Computed values

tungsten silicide (space group No. 139), vacancy-mediated Nb diffusion, substitutional on the W site, paired with V_W / optB86b-vdW on r²SCAN geometries (remark: not checked against measurements; a structure wasn't relaxed in its final electronic state; an upper bound; activation energies built on it missed their lab check) / migration energy in the (001) plane 6.56 eV / E_m (3D), upper bound 9.40 eV / highest saddle-point energy for solute jumps, relative to the most stable solute–vacancy pair 6.02 eV
titanium diboride (space group No. 191), solute Ga atoms, element-rich limits at μ_i = μ_i(pure element) or where a vacancy formation energy reaches zero, other compounds neglected / PBEsol on r²SCAN geometries (remark: the same calculation in r2SCAN missed its lab check; may not be converged with the cell's size; this route is in doubt) / Ti-rich equilibrium activation enthalpy of diffusion via V_Ti, with its most stable site as the zero of energy 13.84 eV / activation energy for Ti-vacancy-mediated diffusion at equilibrium under B-rich conditions, referenced to the most stable site 7.36 eV
TS1 for NH3-assisted Si–N hydrolysis of Si(NHSiH3)F2-NHSiH3 (Si3N4 cluster model) in water, 3 further explicit waters, etchant at 1 mol/L, associative path; at this point: Si-O forms and H transfer / ωB97M-V/SMD//B3LYP-D4 / Wiberg bond index of the Si–N bond to the leaving group 0.81 / intrinsic atomic orbital (IAO) charge on the Si center 1.93 e / IAO partial charge of the leaving nitrogen atom -1.20 e / Wiberg bond index (WBI) for the incipient Si–O bond 0.10
amorphous ZrSiO4, reaction Zr-O + NH3 → Zr-NH2 + H-O of one molecule with one Zr-O bond, at one 2.24 Å bond picked as typical, with the attacked Zr bonded to 6 O, and the leaving O to 1 Si and 2 Zr at angles of 106° and 129° to the bond, in the product / r²SCAN+rVV10 (remark: a learned potential made the glass; other bonds change too; the attacked bond doesn't fully break) / net atomic charge on the attacked Zr (Bader) 2.65 e / Bader effective charge of the departing O atom -1.50 e / Bader charge of the nitrogen from the molecule -1.50 e / q_Bader(transferred H) 0.68 e
amorphous In-Zn oxide (In:Zn = 1:2), Zn atom (bonded to 4 O at 1.95 to 2.06 Å), defect-free, quenched sample 7 / r²SCAN with semicore states (remark: such values missed their lab check; a learned potential made the glass) / ⁶⁷Zn C_Q 18.7 MHz
elementary step SiH2Cl2(ads) → SiHCl2(ads) + H(ads) on CsCl-structured RuSi(110) terminated by both Ru and Si, at Ru precoverage of 16.5 nm⁻², slab area 0.97 × 10⁻¹⁴ cm² per cell / harmonic transition-state theory on optB88-vdW//rev-vdW-DF2 (remark: the same calculation in rev-vdW-DF2 missed its lab check on clean surfaces' barriers; the surface itself rearranges; the program warned about an electronic state; an adsorbed state may be short-lived; no saddle was found on the path; further bonds break past the saddle) / log10 k_b (s⁻¹ per site, unit coverages) at 300 °C -4.5
amorphous In-Ga oxide (In:Ga = 1:2), Ga atom (with a share of the trapped electrons; neighbours O at 1.85, 1.96 and 1.98 Å; nearest metal In at 2.73 Å; 2.54 Å from the defect) at interstitial H (charge -1; as a hydroxyl; nearest metals Ga at 2.4 Å, Ga at 2.5 Å, Ga at 2.5 Å, In at 2.9 Å and Ga at 3.2 Å) / r2SCAN meta-GGA (remark: not checked against measurements; a learned potential made the glass; metals trap two of the electrons, and in HSE06 such forms are almost never as stable as charge +1; without the cell's charged background, about 0.2 eV higher per unit of positive charge; with the core hole its sign may differ) / Ga 1s XPS binding energy shift (initial-state approximation) referenced to the mean of all Ga sites in the defect-free film -0.16 eV / defect-induced initial-state shift in the Ga 1s binding energy of the same atom -0.23 eV
transition state for gas-phase ligand exchange between WH3Cl3 and SiH4 to give WH4Cl2 and SiH3Cl, on the S = 0 spin surface / ωB97X-D3(BJ) / r_Si–Cl (forming bond) 2.34 Å / Mayer bond order of the forming Si-Cl bond 0.63
TiN (space group Fm-3m), In on N's site, rich limits set by the pure elements or spontaneous vacancies, ignoring other compounds / PBEsol on r²SCAN geometries (remark: not checked against measurements) / defect formation energy of dissolved In, Ti-rich chemical potentials, bulk In reference 8.33 eV / defect formation energy of dissolved In, N-rich chemical potentials, bulk In reference 10.87 eV
amorphous 3:1:1 indium-gallium-zinc oxide, O atom (bonded to 1 In, 1 Ga and 2 Zn; to 2 In, 1 Ga and 2 Zn without the defect; 2.71 Å from the defect) at interstitial H (charge -1; as a hydroxyl; nearest metals Ga at 2.4 Å, Zn at 2.5 Å, In at 2.6 Å, In at 2.8 Å and In at 2.9 Å) / r2SCAN meta-GGA (remark: not checked against measurements; a learned potential made the glass; it may ionize in a larger cell; metals trap two of the electrons, and in HSE06 such forms are almost never as stable as charge +1; includes a lasting rearrangement of the glass; without the cell's charged background, about 0.2 eV higher per unit of positive charge; with the core hole its sign may differ) / O 1s XPS binding energy shift (initial-state approximation) referenced to the mean of all O sites in the defect-free film -0.41 eV / defect-induced initial-state shift in the O 1s binding energy of the same atom -0.21 eV
cubic Y2O3 (space group Ia-3), Sb migration by the interstitial mechanism, path: the lowest for long-range travel, charge -1 / DFT (PBEsol) (remark: a rival form or path lies close; not checked against measurements) / lowest eigenvalue of the saddle-point elastic dipole tensor relative to the orientation-averaged ground state (positive for lattice expansion) -14.0 eV / middle eigenvalue of ΔP = P_saddle − ⟨P_ground state⟩, with ⟨ ⟩ the average over orientations (positive for lattice expansion) -1.1 eV / maximum eigenvalue of the elastic dipole difference P_saddle − ⟨P_gs⟩, with ⟨ ⟩ the average over orientations (positive = expansive) 11.6 eV
aluminium antimonide, Cu-on-Al substitution / r²SCAN+rVV10 (remark: the spin is unsure) / number of unpaired spins in charge state -1 1 / number of unpaired spins in charge state -2 0.0 / local magnetic moment on the Cu atom in charge state -1, within its PAW sphere 0.14 Bohr magnetons
aqueous oxidation of the Si-Si bond of SiH(OH)-SiH2 in the ring SiH(OH)(SiH2)3 (a cluster model of amorphous silicon) by H2O2, 3 extra explicit H2O, [etchant] = 1 M, one-step oxidation, not the lowest path found / DLPNO-CCSD(T)/CBS//B3LYP-D4 plus ωB97M-V/SMD solvation (remark: this method missed its lab check) / Gibbs energy of activation at 25 °C taken as the largest increase from the reactants or any preceding minimum 86.0 kJ mol⁻¹
reaction Ir(acac)(CO)2* → Ir(acac)(CO)* + CO* on Ir(111) precovered with 2.5 acac per nm², 1.61 nm² cell, acac: acetylacetonate / harmonic transition-state theory on RPBE//rev-vdW-DF2 (remark: may be too fast, as any rise to the separated fragments isn't counted; the reactant is unbound in this method, so this means little) / log₁₀ of the forward rate constant k_f (s⁻¹) at 200 °C 13.0 / log₁₀ of the forward rate constant k_f (s⁻¹) at 300 °C 13.1 / log₁₀ of the forward rate constant k_f (s⁻¹) at 400 °C 13.1
β-trisilicon tetranitride, Mg-on-Si substitution neighboring a P-on-Si substitution, charge +1, spin 1, about C1 symmetry, nucleus: Mg with 4 N at 1.91 to 1.98 Å, part of the defect, 1.98 Å from the atom with the most spin / DD-PBE0 on HSE06 geometries (remark: the isotropic part lacks core polarization) / ²⁵Mg isotropic hyperfine coupling constant 3.26 MHz / ²⁵Mg axial hyperfine parameter b (A∥ = a + 2b) 0.11 MHz
amorphous oxide of In and Ga in the atomic ratio 1:1, O atom (bonded to 1 In and 2 Ga; 3.70 Å from the defect) at an O vacancy holding two H (charge +2; as one H on metal and a hydroxyl; the missing O was bonded to 3 In and 1 Ga; nearest metals In at 2.0 Å, In at 2.2 Å, Ga at 2.4 Å, In at 2.8 Å and In at 3.8 Å) / HSE06 on r²SCAN geometries (remark: such values missed their lab check; a learned potential made the glass) / ¹⁷O quadrupole coupling constant (C_Q) 4.33 MHz